1. Fe6RhPd (Cmmm): DFT (r2SCAN) reflectivity at 450 nm 52 %, reflectivity at 550 nm 55 %, reflectivity at 633 nm 60 %, reflectivity at 650 nm 61 %
2. tetragonal BaCuBiAs (#129): r2SCAN+rVV10 reflectivity at 450 nm 34 %, reflectivity at 550 nm 39 %, reflectivity at 633 nm 56 %, reflectivity at 650 nm 60 %
3. hexagonal Hf3Ir2Sn3 (#189): DFT (r2SCAN) reflectivity at 450 nm 53 %, reflectivity at 550 nm 54 %, reflectivity at 633 nm 55 %, reflectivity at 650 nm 56 %
4. Y6As2P3S (C2/m): DFT (r2SCAN) reflectivity at 450 nm 33 %, reflectivity at 550 nm 33 %, reflectivity at 633 nm 33 %, reflectivity at 650 nm 33 %
5. tetragonal Sc4AuGa3 (#123): DFT (r2SCAN) reflectivity at 450 nm 52 %, reflectivity at 550 nm 56 %, reflectivity at 633 nm 57 %, reflectivity at 650 nm 58 %
6. tetragonal Tb2Mg (#139): DFT (r2SCAN) reflectivity at 450 nm 61 %, reflectivity at 550 nm 58 %, reflectivity at 633 nm 53 %, reflectivity at 650 nm 53 %
7. Ba2Pt3Ga5 (Ibam): DFT (r2SCAN) reflectivity at 450 nm 45 %, reflectivity at 550 nm 54 %, reflectivity at 633 nm 59 %, reflectivity at 650 nm 60 %
8. monoclinic tellane (H2Te) (#11): r2SCAN+rVV10 reflectivity at 450 nm 41 %, reflectivity at 550 nm 46 %, reflectivity at 633 nm 64 %, reflectivity at 650 nm 64 %
9. orthorhombic PdCu2Ag (#65): DFT (r2SCAN) reflectivity at 450 nm 57 %, reflectivity at 550 nm 64 %, reflectivity at 633 nm 68 %, reflectivity at 650 nm 68 %
10. tetragonal SrRh2Ga2 (#129): DFT (r2SCAN) reflectivity at 450 nm 55 %, reflectivity at 550 nm 58 %, reflectivity at 633 nm 61 %, reflectivity at 650 nm 61 %
11. tetragonal RuRh6Pd (#123): DFT (r2SCAN) reflectivity at 450 nm 77 %, reflectivity at 550 nm 81 %, reflectivity at 633 nm 82 %, reflectivity at 650 nm 82 %
12. cubic Mn4Al13Si4 (#216): DFT (r2SCAN) reflectivity at 450 nm 56 %, reflectivity at 550 nm 54 %, reflectivity at 633 nm 53 %, reflectivity at 650 nm 54 %
13. monoclinic Y6SiAs2Te3 (#12): r2SCAN+rVV10 reflectivity at 450 nm 32 %, reflectivity at 550 nm 31 %, reflectivity at 633 nm 30 %, reflectivity at 650 nm 31 %
14. Ca5Ag2Ge (I4/mcm): DFT (r2SCAN) reflectivity at 450 nm 48 %, reflectivity at 550 nm 58 %, reflectivity at 633 nm 59 %, reflectivity at 650 nm 60 %
15. orthorhombic YPd4Au3 (#51): DFT (r2SCAN) reflectivity at 450 nm 49 %, reflectivity at 550 nm 54 %, reflectivity at 633 nm 57 %, reflectivity at 650 nm 57 %
16. V2Mn3Ga (Cmmm): DFT (r2SCAN) reflectivity at 450 nm 50 %, reflectivity at 550 nm 50 %, reflectivity at 633 nm 50 %, reflectivity at 650 nm 50 %